CHCCHCHCCH/Mo(111) adsorption system
functional: rev-vdW-DF2
remark: this method missed its lab check on binding energies
harmonic Gibbs free energy of adsorption at 10 Pa and 200 °C: -5.80 eV
harmonic Gibbs free energy of adsorption at 10 Pa and 300 °C: -5.46 eV
harmonic Gibbs free energy of adsorption at 10 Pa and 400 °C: -5.12 eV

gas-phase ion-pair formation e⁻ + Ru(allyl)(CO) → Ru(CO)⁺ + allyl⁻ + e⁻
functional: B2GP-PLYP-D3(BJ)//ωB97X-D3(BJ)
remark: not checked against measurements
thermochemical threshold at 0 K: 10.23 eV

gas-phase reaction Ca(OEt)2 → Ca(OH)(OEt) + C2H4
functional: ωB97M(2)//PBE0-D3(BJ)
remark: not checked against measurements
reaction enthalpy at 298 K: 56.6 kJ mol⁻¹

gaseous Mo(CO), name: carbonylmolybdenum
functional: PBE0-D3(BJ)//ωB97X-D3(BJ)
vertical IP: 6.81 eV
adiabatic ionisation potential (AIP): 6.46 eV

CaAl4 (I4/mmm), (100)-oriented single crystal, current in the (100) plane at 90° to [010], completely diffuse boundary scattering at the surfaces
functional: r2SCAN + a Boltzmann size-effect model
remark: not checked against measurements; its bulk resistivity comes from a calculation that missed its lab check
thin-film resistivity at 295 K and 5 nm thickness: 96.1 uOhm cm
thin-film resistivity at 295 K and 10 nm thickness: 72.5 uOhm cm
thin-film resistivity at 295 K and 20 nm thickness: 60.0 uOhm cm

thermal atomic layer deposition of TiAl on the Al-terminated (110) surface of γ-TiAl with a TiCl4/AlI3/H2 pulse sequence, doses: 10 Pa for 2 s then 100 Pa for 10 s then 100 Pa for 10 s, with 5 s purges
functional: a mean-field microkinetic model on r2SCAN+rVV10//rev-vdW-DF2 (worse than guessing on published processes)
remark: this model missed its lab check; saturation is unsure, as dense layers rebuild the surface; the slab's lower magnetic state isn't used; no growth of TiAl; that may be false, as this functional puts deposition too far uphill; not yet steady; the outcome rests on a by-product's vapour pressure, which is very unsure
net growth per cycle of aluminum at a deposition temperature of 200 °C: -0.012 atoms/nm²
net growth per cycle of titanium at a deposition temperature of 200 °C: -0.012 atoms/nm²

clean GaN(0001)-2×2 with Ga adatoms, reaction H2(g) → H* + H* (dissociative adsorption; H goes to the Ga adatom and H to the Ga rest atom) at an adatom and the nearest rest atom (bare Ga and bare Ga), 1.05 nm² cell
functional: r2SCAN+rVV10
remark: this method missed its lab check on barriers
activation barrier from the adsorbed state: 0.32 eV
TS energy vs. separated reactants: 0.11 eV
reverse barrier height E_b,rev: 1.39 eV
energetic span of the reaction path (largest rise from any state to a later one): 0.32 eV

bare Ag(111) surface, etch step HF(g) → F (on 1 Ag) + H (on 3 Ag) (HF breaking its H-F bond), simulation cell with a 1.15 nm² cross-section parallel to the surface
functional: r2SCAN+rVV10
Bader charge of the reacting F atom at the transition state: -0.69 e
Bader charge of the reacting H atom at the transition state: 0.11 e

gas-phase reaction [LaBr3]2 → 2 LaBr3
functional: a collision-limit estimate on PBE0-D3(BJ)
remark: not checked against measurements
common logarithm of an upper bound on the high-pressure-limit rate constant in s⁻¹ at 200 °C: -2.2
common logarithm of an upper bound on the high-pressure-limit rate constant in s⁻¹ at 300 °C: 1.5
common logarithm of an upper bound on the high-pressure-limit rate constant in s⁻¹ at 400 °C: 4.1

β-silicon nitride, H–H complex (H_i–H_i), charge -1, spin 1/2, about Cs symmetry, nucleus: Si with 4 N at 1.74 to 1.85 Å, with the most spin, mean of 2 alike
functional: hybrid DFT (HSE06)
remark: this charge is never the stable one
integrated spin magnetization in the atom's Voronoi volume: 0.244 electrons
local s-channel spin population (PAW-sphere projection): 0.010 electrons
p-orbital spin population in the atom's PAW sphere: 0.061 electrons
d-projected spin magnetization within the atom's PAW sphere: 0.038 electrons

tantalum (Im-3m), stretched along [111] with all other stress components relaxed to a constant 2 GPa hydrostatic tension, stress and strain in excess of their hydrostatic values
functional: DFT (r2SCAN)
remark: the structure may change to another form before the highest stress; past the first instability in r2SCAN
interatomic distance for the most elongated Ta–Ta neighbor pair under 20% tensile strain: 3.444 Å
interatomic distance for the most elongated Ta–Ta neighbor pair under 22.5% tensile strain: 3.516 Å
interatomic distance for the most elongated Ta–Ta neighbor pair under 25% tensile strain: 3.588 Å
interatomic distance for the most elongated Ta–Ta neighbor pair under 27.5% tensile strain: 3.659 Å
interatomic distance for the most elongated Ta–Ta neighbor pair under 30% tensile strain: 3.731 Å
interatomic distance for the most elongated Ta–Ta neighbor pair under 32.5% tensile strain: 3.803 Å

loss of I⁻ from GeF2I2 on gas-phase electron attachment to leave neutral GeF2I
functional: r2SCAN-D4//ωB97X-D3(BJ)
remark: not checked against measurements
thermochemical threshold at 0 K: -0.53 eV

H diffusion into the W(110) surface, most weakly bound H adatom at a coverage of 15.8 atoms/nm² (9 per cell), the rest remaining adsorbed, from its most stable surface site to its most stable subsurface site within 2.15 Å of the surface
functional: BEEF-vdW on rescaled rev-vdW-DF2 geometries
remark: not checked against measurements; the saddle leads to a state with another adatom moved
ZPE-uncorrected overall barrier: 1.31 eV

aqueous [Mg(H3SiO4)(H2O)5]⁺, octahedral, singlet, ligand bound by 1 O, protonated at O ×3; ligand, in any protonation state: silicate
functional: ωB97M-V/SMD//B3LYP-D4 with no outer waters
intrinsic atomic orbital (IAO) charge of the Mg atom: 1.66 e
IAO charge on the H3SiO4 ligand: -0.82 e
mean IAO fragment charge per aquo ligand: 0.03 e
highest IAO charge on any H atom: 0.432 e

wz-AlN with a cation-site Y concentration of 8.33%, stress-free, Al44Y4N48 SQS supercell, one configuration
functional: r2SCAN+rVV10
average volume per cation: 21.79 Å^3
c/a lattice parameter ratio: 1.586
ū (cell-averaged internal parameter): 0.3845

Th segregant at the Ta-terminated Ir(111)/WC-type TaN(0001) coincidence interface, one solute atom per 1.02 nm², with TaN strained 2.7% and 2.7% to fit a 16:13 surface-cell match at 13.9° rotation
functional: RPBE
remark: the same calculation in r2SCAN missed its lab check; an idealized interface, with no sites tried inside the TaN; the conductor would break within itself first
effect of solute on work of separation, per solute atom, Rice-Wang (positive = cohesion-enhancing, negative = embrittling), TaN-side fracture surface carrying the solute: -0.62 eV

e + Sn(NH2)3 → NH2 + Sn(NH2)2+ + 2e (dissociative ionization, gas phase)
functional: CCSD(T)//ωB97X-D3(BJ)
remark: not checked against measurements
thermochemical threshold at 0 K: 9.74 eV

single Bi atom on freestanding 1H-MoSe2 monolayer with an Se divacancy formed by removing the top and bottom Se atoms of one column, at the saddle point for penetration through the sheet
functional: r2SCAN+rVV10
distance from the sheet's mid-plane: 1.18 Å
Bader partial charge of bismuth: -0.08 e
site-projected moment of Bi (Hirshfeld scheme): 0.03 Bohr magnetons
net spin moment: 1 Bohr magnetons
nearest-neighbor Bi–Mo distance: 2.68 Å
distortion energy of the sheet: 3.76 eV

Σ5 (310)[001] symmetric tilt grain boundary in bcc Nb
functional: DFT (PBEsol)
remark: the same calculation in r2SCAN missed its lab check
grain boundary energy per unit area: 1.245 J/m2

silicon-I, Te–vacancy complex (TeSi–VSi), charge +1, spin 1/2, about Cs symmetry, nucleus: Si with 4 Si at 2.35 to 2.36 Å, 5.9 Å from the atom with the most spin
functional: r2SCAN on HSE06 geometries
integrated spin magnetization in the atom's Voronoi volume: 0.015 electrons

a-InGaZnO4 obtained at a quenching rate of 270 K ps⁻¹, O atom (bonded to 2 In and 1 Zn; 3.64 Å from the defect) at interstitial H (charge -1; as a hydroxyl; nearest metals Ga at 2.5 Å, Zn at 2.6 Å, Ga at 2.6 Å, In at 2.8 Å and Ga at 3.0 Å)
functional: DFT (r2SCAN)
remark: such values missed their lab check; a learned potential made the glass; metals trap two of the electrons, and in HSE06 such forms are almost never as stable as charge +1; includes a lasting rearrangement of the glass; the sign means little, as η is near 1
oxygen-17 quadrupolar coupling C_Q: -5.26 MHz
electric field gradient asymmetry parameter: 0.96

H interstitial in amorphous Ga-Zn-O (Ga:Zn = 5:1), averaged over O sites with 2 Ga + 1 Zn neighbours
functional: DFT (r2SCAN)
remark: a learned potential made the glass; not checked against measurements
energy relative to the average O site, charge +1: -0.10 eV

amorphous indium gallium zinc oxide with an atomic ratio of In:Ga:Zn = 10:1:1, O atom (bonded to 4 In; 3.52 Å from the defect) at an O vacancy holding two H (charge +2; as one H on metal and a hydroxyl; the missing O was bonded to 4 In; nearest metals In at 2.1 Å, In at 2.2 Å, In at 2.3 Å, In at 2.3 Å and In at 3.4 Å)
functional: LAK on r2SCAN geometries
remark: such values missed their lab check; a learned potential made the glass
oxygen-17 quadrupolar coupling C_Q: 1.98 MHz

interstitial-type O defect in an electrode/dielectric/electrode stack of TaN(001) and amorphous HfO2 with 4.8 more O per square nanometre, within the electrode, d = 3.2 Å from interface 1, 8.0×10¹³ cm^-2
functional: DFT (r2SCAN)
remark: one site in one model; includes a wider rearrangement of the stack; only its sign was checked against measurements
ΔSBH for electrons (positive = increase in effective work function): 0.03 eV